rutile TiO2 (P42/mnm), (100) surface, 9.3 Å film by optB86b-vdW → electron affinity 5.46 eV [measured: TiO2 (rutile, P42/mnm): electron affinity = 4 eV (single crystal, derived from Au barrier height, assuming effective mass 9 m0, Au Schottky barrier)]
InGaSb2 (P3m1), (11-20) surface, 8.9 Å film by HSEsol → electron affinity 3.74 eV
Sc2Sb2Se2STe3, sheet by DFT (r2SCAN) (remark: doubtful) → electron affinity 4.61 eV
CdHgS2 (P3m1), (11-20) slab, 6.2 Å film by DFT (PBEsol) → electron affinity 4.27 eV
Ga3Al2As3Sb2 (R3m), (11-20) surface, 6.2 Å film by PBE+D3(BJ) → electron affinity 4.73 eV
AlBN2 (Pmc21), (010) slab, 15.1 Å film by hybrid DFT (HSE06) → electron affinity 2.72 eV
Ge2CO2 (I-4m2), two-dimensional structure, 3 layers by PBE0@PBE → electron affinity 5.05 eV
Sc2CSe (R3m), (11-20) slab, 9.5 Å film by PBE0 → electron affinity 2.27 eV
gallium selenide, V_Se^0 center (site 2 of 3) in a sheet, 36-atom cell by DFT (PBE) → electron affinity 3.92 eV
tetragonal lanthanum niobate, (001) slab, 11.7 Å film by DFT (LDA) → electron affinity 3.44 eV
CuInSeS (Cc), (010) slab, 4.0 Å film by DFT (PBEsol) → electron affinity 4.02 eV
Al2PAs (R3m), (11-20) slab, 11.9 Å film by TPSS → electron affinity 4.36 eV
MnZnOTe (P3m1), (11-20) slab, 7.8 Å film by DFT (PBE) → electron affinity 4.01 eV
silica (I41/amd), (100) slab, 7.0 Å film by HSE06@PBE → electron affinity 2.21 eV [measured: SiO2 (amorphous): electron affinity = 0.9 eV (298 K)]
GeSiO4 (P21212), (010) slab, 4.7 Å film by HSE06@PBE → electron affinity 3.40 eV
HfSnS4, (110)-oriented film, about 8 Å thick ({100} on the underlying cubic axes), with O for the outermost S by DFT (LDA) → electron affinity 5.41 eV